Relaxed structures from a DFT study of gaseous Pt(CO)3(CNMe); name: tricarbonyl(methyl isocyanide)platinum

They can include metastable forms and fragments. An ion may have rearranged or come apart. Learned potentials proposed many of the starting structures.

The neutral form of Pt(CO)3(CNMe) (5 C, 3 H, 1 N, 3 O and 1 Pt atoms, singlet), relaxed in ωB97X-D3(BJ):
13
pbc="F F F"
Pt 1.368 0.54 0.502
C 1.615 2.323 -0.276
O 1.776 3.361 -0.721
C 1.296 0.625 2.461
O 1.274 0.682 3.6
C 2.763 -0.697 -0.105
O 3.589 -1.404 -0.45
C -0.434 -0.177 -0.157
N -1.454 -0.58 -0.532
C -2.705 -1.073 -0.991
H -3.138 -0.364 -1.711
H -2.56 -2.046 -1.48
H -3.39 -1.191 -0.139

The cation of Pt(CO)3(CNMe) (5 C, 3 H, 1 N, 3 O and 1 Pt atoms, charge +1, doublet), relaxed in ωB97X-D3(BJ):
13
pbc="F F F"
Pt 0.689 0.74 -1.144
C -0.843 2.016 -1.344
O -1.783 2.615 -1.516
C 2.505 0.249 -0.451
O 3.493 -0.17 -0.107
C 1.313 0.971 -3.026
O 1.714 1.216 -4.051
C -0.248 -0.285 0.354
N -0.76 -0.821 1.232
C -1.401 -1.506 2.314
H -0.793 -1.383 3.22
H -2.398 -1.071 2.464
H -1.487 -2.57 2.055

The anion of Pt(CO)3(CNMe) (5 C, 3 H, 1 N, 3 O and 1 Pt atoms, charge -1, doublet), relaxed in ωB97X-D3(BJ):
13
pbc="F F F"
Pt 1.9 0.216 0.286
C 1.724 0.068 -1.604
O 1.58 -0.023 -2.756
C 1.41 -1.243 1.409
O 1.075 -2.13 2.085
C 2.542 1.844 1.054
O 2.92 2.839 1.519
C -4.293 -0.257 -0.554
N -3.137 -0.26 -0.432
C -1.713 -0.263 -0.282
H -1.233 -0.381 -1.261
H -1.371 0.68 0.164
H -1.406 -1.089 0.372
